Calculated properties

formula & space group & system & functional & remark & result \\
\hline
a free-standing (100) film of 8 cation layers cut from anatase (I41/amd) TiO2 & - & 2×1 cell, with 10 H2O taken up on each face per 72 Å² cell & r2SCAN+rVV10 & not checked against measurements; some molecules are loosely bound and turn easily; sensitive to the arrangement of H; the k-mesh can miss a band edge & ionisation energy (mean of both faces) 6.41 eV; electron affinity E$_{vac}$ − E$_{C}$ (avg. of both sides) 3.65 eV; computed energy band gap (counting any surface states) 2.8 eV \\
adsorbate-free Ta (110) facet & - & surface Ta atom (bonded to 10 Ta, and to O of the adsorbate; 0.1 Å above the adsorbate-free surface's top heavy atom; one of 2 alike) beside intact adsorbed MeOH, areal coverage of 0.81 per square nanometer & r2SCAN+rVV10 & at best metastable, as a reacted form is lower & smallest bonded Ta–Ta distance 2.80 angstrom; maximum Ta–Ta bond length 3.39 angstrom; substrate–adsorbate bond distance d(Ta–O) 2.38 angstrom \\
wurtzite gallium nitride & P6$_{3}$mc & defect pair of a nitrogen-site vacancy and arsenic at the nitrogen position, lowest formation energy configuration for each q & r2SCAN & not checked against measurements & minimum eigenvalue of the elastic dipole tensor P(q = +1), electron chemical potential at the VBM (positive for a defect that expands the host) 15.5 eV; elastic dipole P$_{mid}$ (intermediate eigenvalue, positive for outward expansion of the crystal), charge +1, E$_{F}$ = VBM 21.5 eV; maximum eigenvalue of the elastic dipole tensor P$_{ij}$ for q = +1 and E$_{F}$ = E$_{VBM}$ (positive = expansive) 22.6 eV \\
sphalerite-type AlN with Li and V occupying 16.7% and 16.7% of the cation sublattice, respectively & - & no applied stress, one SQS realization with cell contents Al$_{32}$Li$_{8}$V$_{8}$N$_{48}$ & r2SCAN & not checked against measurements; a structure wasn't relaxed in its final electronic state; a structure has almost no gap, so the k-mesh may be too coarse; an electronic state is unsure; sensitive to the k-mesh or electronic state & energy relative to the wurtzite-type (B4) structure 16.4 meV per formula unit \\
CsCl-type IrAl (1 2 1) planar fault (initial APB vector 1/2[1 $\bar{1}$ 1], final vector ≈ [0.34 -0.32 0.29]) & - & - & r2SCAN & it slid to another displacement vector as it relaxed & radius of the largest sphere containing no nuclei 1.93 angstrom \\
germanium & Fd$\bar{3}$m & uniaxial deformation normal to the (100) planes, Poisson effect suppressed & PBEsol & - & true stress σ at a tensile strain of 36% 16.3 GPa; true stress σ at a tensile strain of 39% 16.0 GPa \\
wz-AlN:Zn,Hf with 8.33% Zn and 8.33% Hf as percentages of all cation sites & - & (0001)-oriented film at +1% biaxial strain, single Al$_{40}$Zn$_{4}$Hf$_{4}$N$_{48}$ special quasirandom structure & r2SCAN & not checked against measurements & piezoelectrically stiffened longitudinal sound velocity along the c axis 8.81 km/s \\
third intermediate in the aqueous cleavage of the Si-O bond of Si(OH)2F-OSiH3 (a cluster model of SiO2) by water (helped by H2SO4) & - & 3 further explicit waters, etchant at 1 mol/L, its parts already together, associative path; at this point: adduct & ωB97M-V/SMD//B3LYP-D4 & - & Wiberg bond index of the Si–O bond to the leaving group 0.37; IAO partial charge of the central Si 1.94 e; leaving-oxygen IAO charge -0.86 e \\
CH$_{2}$F$_{2}$ precursor or reactant on a fluorinated monoclinic HfO$_{2}$($\bar{1}$11) surface with 18.3 fluorine atoms per nm² & - & molecularly adsorbed at 0.76 per nm² & HSE06-D3//r2SCAN+rVV10 & not checked against measurements; the surface is metastable, as it has a lower form & adsorption energy (negative if bound) -0.40 eV \\
gas-phase dissociation Ta(O)Me3 → Ta(O)Me2 + CH3 & - & - & PBE0-D3(BJ)//ωB97X-D3(BJ) & not checked against measurements & dissociation energy at 0 K 3.43 eV \\
loss of CF$_{3}$ from GeH$_{2}$(CF$_{3}$) to give GeH$_{2}$ in the gas phase & - & - & PBE0-D3(BJ)//ωB97X-D3(BJ) & not checked against measurements & dissociation energy at 0 K 2.07 eV \\
polar orthorhombic ZrO$_{2}$ (space group Pca2₁) & - & (001) film, biaxial strain ε = -3%, uniform switching, spacer layer becoming polar and polar layer becoming spacer & PBEsol & the same calculation in r2SCAN+rVV10 missed its lab check; real films switch at far lower fields & intrinsic coercive field from the maximum slope of the switching path, forward 12.0 MV/cm; backward intrinsic coercive field (maximum-slope estimate from the switching path) 12.1 MV/cm \\
*MoOBr$_{4}$ → *MoOBr$_{3}$ + *Br over Mo(321) & - & - & r2SCAN+rVV10//rev-vdW-DF2 & this method puts whole depositions too far uphill & ΔE$_{rxn}$ (species adsorbed separately) -2.63 eV \\
D019 Mg$_{3}$Sn & - & relaxed using the r2SCAN functional & LAK + Boltzmann transport with a constant mean free path & the same calculation in r2SCAN missed its lab check & effective carrier density derived from the magnitude of the averaged Hall coefficient at 295 K 4.33 ×10²² cm⁻³; μ$_{H}$(295 K) per nm of mean free path 1.30 cm2/V·s \\
ruthenium on the Al sublattice at the Σ3 (112)[1$\bar{1}$0] symmetric tilt grain boundary in RuAl with the CsCl structure & - & GB solute coverage = 4.59 atoms nm⁻² & LAK + Landauer transport & the same calculation in r2SCAN missed its lab check on pure metals' clean boundaries; may not be converged & solute-induced increase in specific grain boundary resistance 2.22 fΩ m²; area-specific resistance 2.91 fΩ m²; average reflection probability R 79.9 %; areal Landauer conductance 0.2742 ×10¹⁵ S/m² \\
gaseous MoOCl(NEt2) & - & name: chloro(diethylamido)oxomolybdenum & ωB97M-V//ωB97X-D3(BJ) & a ground state's spin is unsure & spin multiplicity of the ground state 3 \\